SnCoFe (P3m1) was studied in PET-OMat-S (machine-learned potential), where its frequency of the lowest Γ-point optical mode (negative values denote imaginary frequencies) equals 117.3 cm⁻¹.

Within PET-OMat-S (machine-learned potential), In2Ge5 (R-3m) is found to have a frequency of the lowest Γ-point optical mode (negative values denote imaginary frequencies) of 39.54 cm⁻¹.